Calculated properties

According to r2SCAN+rVV10, rock-salt LaBi(100) on orthorhombic GeAsSe(001) (remark: this method failed a lab check: work of separation) has an ideal work of separation (W_sep) of 0.421 J/m2. According to r2SCAN+rVV10, fcc Ag(111) on triclinic Bi4O7(110) has a minimum distance across the interface d_min of 2.18 Å and an interface dipole Δ of 0.565 eV. According to r2SCAN meta-GGA, O6Si2Ti (#15) has an E_f of -3.10 eV/atom. At the r2SCAN+rVV10 level, I41/amd Sn(100) on Pm-3m ZrRh3(111) shows an ideal work of separation (W_sep) of 2.93 J/m2, a minimum distance across the interface d_min of 2.57 Å and a work function of Sn minus that of ZrRh3 of -0.377 eV. According to r2SCAN+rVV10 with HSE06 band edges, Cmcm NbB(010) on P-4m2 InGaAs2(112) [zincblende (110)] (remark: this method failed a lab check: a barrier's change between two metals on one substrate) has an electron barrier height of 0.166 eV and a hole barrier height of 0.393 eV. According to r2SCAN+rVV10, monolayer MoSe2 on Au(110) has an unrelaxed work of separation W_sep of 0.819 J/m2, an interlayer distance of 2.56 Å, a contact work function of 5.01 eV and a vacuum level with the sheet relative to that without it of -0.636 eV. According to r2SCAN+rVV10 with HSE06 band edges, cubic BaNbO3(110) deposited on orthorhombic CaBr2(010) (remark: this method failed a lab check: a barrier's change between two metals on one substrate) has an electron barrier height of 1.66 eV and a hole barrier height of 4.22 eV. At the r2SCAN+rVV10 level, P-3m1 SrMg2Sb2(0001) on F-43m InP(110) shows an ideal work of separation (W_sep) of 0.802 J/m2, a minimum distance across the interface d_min of 2.48 Å and an interface dipole Δ of -0.920 eV. At the r2SCAN meta-GGA level, the (3 1 1) Ca6O8Ti surface (#225) shows a surface energy σ of 1.38 J/m2. At the r2SCAN+rVV10 with HSE06 band edges level, the cubic ZnS(110)/orthorhombic InGaN2(100) [wurtzite (11-20)] interface shows a valence-band offset (ZnS minus InGaN2) of -0.287 eV and a conduction-band offset (ZnS minus InGaN2) of 1.52 eV. According to r2SCAN+rVV10, bcc Na(100) on tetragonal MnGa(001), lattice match 2 has an ideal work of separation (W_sep) of 1.27 J/m2, a minimum distance across the interface d_min of 2.96 Å and a work function of Na minus that of MnGa of -2.05 eV. According to r2SCAN+rVV10, P6/mmm LaGa2(10-12) on C2/m CuAl(001) has an ideal work of separation (W_sep) of 2.35 J/m2, a minimum distance across the interface d_min of 2.40 Å and a work function of LaGa2 minus that of CuAl of -0.310 eV. According to r2SCAN+rVV10 with HSE06 band edges, δ-NbN(100) deposited on trigonal B2O3(01-11) (remark: this method failed a lab check: a barrier's change between two metals on one substrate) has an electron barrier height of 2.51 eV and a hole barrier height of 6.00 eV. At the r2SCAN+rVV10 with HSE06 band edges level, the cubic SiC2N4(111)/hexagonal Sc2O2S(0001) interface shows a valence-band offset (SiC2N4 minus Sc2O2S) of -0.600 eV and a conduction-band offset (SiC2N4 minus Sc2O2S) of 1.72 eV. According to r2SCAN+rVV10, Fm-3m PbTe(100) on Fm-3m PbF2(110) has an ideal work of separation (W_sep) of 0.321 J/m2, a minimum distance across the interface d_min of 2.52 Å and an interface dipole Δ of 0.530 eV. According to r2SCAN+rVV10, rhombohedral Ca2AsI(10-14) on hexagonal Na3As(0001), lattice match 3 has an ideal work of separation (W_sep) of 0.523 J/m2, a minimum distance across the interface d_min of 2.80 Å and an interface dipole Δ of 1.19 eV.